Simulation summary

Formula; Theory; Remark; Adatom binding energy at the foot of the step, relative to the free atom (negative if bound) [eV]
a single Cu adatom at a B step (with a triangular microfacet) of Pd(111); PBEsol; "the same calculation in r2SCAN+rVV10 missed its lab check on metal adatoms; the program warned about an electronic state"; -3.978